Computed values

r2SCAN+U run on Ba2CrUO6 in Fm-3m finished: magnetization M = 0.0 Bohr magnetons per atom
PBE+U run on Mn2FeCl6 in P42/mnm finished: ρ_calc = 2.99 g/cm3
r²SCAN run on Ac2AgIn in Fm-3m finished: bulk modulus K = 45 GPa
HSE06 run on Cu2In2TiS4 in P4_2/mcm finished: computed electronic band gap = 1.6 eV
r²SCAN run on Li3Ti3As4 in P-3m1 (remark: the magnetic order is undecided) finished: magnetization M = 0.1 Bohr magnetons per atom
PBEsol, fully quasi-harmonic run on Li2LaPd2 in I4/mmm finished: average linear CTE at room temperature from full quasi-harmonic PBEsol calculations = 18.1 ppm/°C
G0W0 with spin-orbit coupling run on CsAu3S2 in P-3m1 finished: computed electronic band gap = 3.0 eV
r²SCAN run on TlSrHfTaO6 in F-43m finished: formation energy per atom = -3.0 eV atom⁻¹
PBE run on cesium manganese chloride (CsMnCl3) in R-3m finished: formation energy per atom = -1.5 eV atom⁻¹ [experiment: formation enthalpy -228.8 kcal/mol (CsMnCl3-I, rhombohedral, 298 K, solution calorimetry)]
r²SCAN run on CaLuMn4Si4 in P4/mmm finished: largest local moment = 3.25 μ_B, magnetization = 0.00 T, magnitude of the spin polarisation of the Fermi-level density of states = 0.0 %, energy advantage of parallel spin alignment over the best alternative arrangement = -69 meV per magnetic atom
r²SCAN run on LaYP2 in R-3m finished: computed electronic band gap = 0.0 eV
PBE run on LiOs7Pd2 in P-6m2 finished: ρ_calc = 17.93 g/cm3, ΔE vs. competing phases = 66 meV/atom, cohesive energy (E_coh) = 6.82 eV atom⁻¹, Fermi-level density of states = 0.63 per eV per atom
r2SCAN+U run on Be2FeF7 in Cmmm finished: largest local moment = 4.11 μ_B, magnetization = 0.00 T, energy advantage of parallel spin alignment over the best alternative arrangement = -35.2 meV per magnetic atom
r²SCAN run on double perovskite Pr2FeCrO6 finished: ρ_calc = 6.82 g/cm3, ΔE vs. competing phases = 8 meV/atom
r²SCAN run on Sr2MgTeO6 in C2/m finished: mean atomic volume = 12 Å^3/atom
r²SCAN run on EuThB4C4 in P4/m finished: mean atomic volume = 11 Å^3/atom